HSE06 run on Hf₆Co₄Si₃Ge₃ in Amm2, no. 38 finished: computed VBM–CBM gap = 0.0 eV
r²SCAN run on pyrite-type plumbic oxide, uniaxial strain ∥ [111]: +1% finished: computed VBM–CBM gap = 0.0 eV [expt.: unstrained PbO2 (β, P42/mnm): optical gap 1.7 eV]
M06 run on epsilon-molybdic anhydride, -1.5% biaxial strain parallel to (001), zero out-of-plane strain finished: computed VBM–CBM gap = 3.9 eV [expt.: unstrained MoO3 (α): band gap 3.0 eV (approximate, reported values vary from 2.7 to 3.2 eV)]
HSEsol run on SiS2 in I4/mcm finished: computed VBM–CBM gap = 4.1 eV
LDA run on cubic barium silicide finished: computed VBM–CBM gap = 0.0 eV [expt.: BaSi2 (orthorhombic): band gap 1.3 eV (polycrystal, resistivity vs temperature)]
r²SCAN run on Cd₂ZnWO₆ in P2₁/c, no. 14 finished: computed VBM–CBM gap = 2.8 eV
HSE06 run on NaCu₂VS₄ in P4̄2m, no. 111, uniaxial strain ∥ [110]: +1.2% finished: computed VBM–CBM gap = 2.0 eV
r²SCAN-L run on Sr5Ba in P4/mmm, on the lattice of Sr5Ca finished: computed VBM–CBM gap = 0.0 eV
PBEsol run on Pb₃Ti₂O₅F₄ in I4/mmm, no. 139, external pressure of 4 GPa finished: computed VBM–CBM gap = 1.8 eV
HSE06 run on CaNiSi2 in P63/mmc, +2% uniaxial strain along [0001], other dimensions held finished: computed VBM–CBM gap = 0.0 eV
revTPSS run on TiNiZn₅ in P4/mmm, no. 123 finished: computed VBM–CBM gap = 0.0 eV
LDA run on MoGeO₂ in P3m1, no. 156, same cell size and shape as MoSnO₂ finished: computed VBM–CBM gap = 0.0 eV
PBEsol run on In₂ScAl₂N₅ in I4̄m2, no. 119 finished: computed VBM–CBM gap = 1.1 eV
GW (G0W0 from r²SCAN) run on Mg₄Nb₂Se₉ in P6₃/m, no. 176 finished: computed VBM–CBM gap = 2.0 eV
r²SCANh run on cesium sodium scandium chloride in P4/mmm, no. 123, P4/mmm atomic arrangement with 67% mixed pairs finished: computed VBM–CBM gap = 4.5 eV
HSE03+SOC run on C₁₀Br₈ in P2₁/c, no. 14 finished: computed VBM–CBM gap = 2.6 eV
AM05 run on Ba2Au6MgTl5 in Pm finished: computed VBM–CBM gap = 0.0 eV
HSE06 run on Ni3Cu2 in R-3m finished: computed VBM–CBM gap = 0.0 eV
RS-DDH run on CsInMo2O8 in P-3m1 finished: computed VBM–CBM gap = 7.4 eV
HSE06+D3(BJ) run on C₂₄H₁₈N₆ in P1̄, no. 2 finished: computed VBM–CBM gap = 0.5 eV
r²SCAN+D3(BJ) run on Hf2Zr2NbS10 in P3m1, at 2 GPa finished: computed VBM–CBM gap = 0.0 eV
LDA run on WPt2Cd in P4/mmm finished: computed VBM–CBM gap = 0.0 eV
PBEsol run on InBi in P2/m, P2/m order with 50% unlike pairs finished: computed VBM–CBM gap = 0.0 eV
HSE06 run on BaSrB2F10 in Imm2 finished: computed VBM–CBM gap = 9.1 eV